First-principles data

## Co5Nb (F-43m), neutral V_Co (6-fold site), 24-atom supercell
PBEsol+DMFT results
maximum dynamically screened moment of a d shell in the paramagnetic state: 1.334 μB
largest instantaneous d-electron local moment: 1.760 μB

## GaTi2N MAX phase, Co_Ga, on 1 of 8 sublattice sites
PBEsol+DMFT results
maximum dynamically screened moment of a d shell in the paramagnetic state: 0.638 μB
largest instantaneous d-electron local moment: 1.593 μB

## BiMnS2Cl (Pnma)
PBEsol+DMFT results
remark: not the ground state
maximum dynamically screened moment of a d shell in the paramagnetic state: 4.822 μB
largest instantaneous d-electron local moment: 4.840 μB

## NbTa2TiC4 (P4mm), (110)-oriented surface, 4.4-Å-thick slab
PBEsol+DMFT results
maximum dynamically screened moment of a d shell in the paramagnetic state: 0.088 μB
largest instantaneous d-electron local moment: 1.662 μB
m*/m_band: 1.055

## Al2Ti6C, film with its surfaces parallel to the (111) planes, about 14 Å thick, orientation given in the ordered crystal's axes, with indium in place of the outermost aluminum
PBEsol+DMFT results
maximum dynamically screened moment of a d shell in the paramagnetic state: 0.325 μB
largest instantaneous d-electron local moment: 1.643 μB
m*/m_band: 1.251

## TmFe2Si2 (I4/mmm)
PBEsol+DMFT results
maximum dynamically screened moment of a d shell in the paramagnetic state: 0.442 μB
largest instantaneous d-electron local moment: 1.735 μB
m*/m_band: 1.494

## CoMnB2 (Pmc21)
PBEsol+DMFT results
maximum dynamically screened moment of a d shell in the paramagnetic state: 0.913 μB
largest instantaneous d-electron local moment: 2.089 μB

## Bi2FeZr3Sc3 (P-62m)
PBEsol+DMFT results
maximum dynamically screened moment of a d shell in the paramagnetic state: 0.466 μB
largest instantaneous d-electron local moment: 1.842 μB